- BiSb (space group Pm-3m): PBE+D3 (remark: doubtful: it includes the strain energy of another functional's geometry) mixing energy relative to Sb and Bi in the Im-3m structure -2.842 meV per atom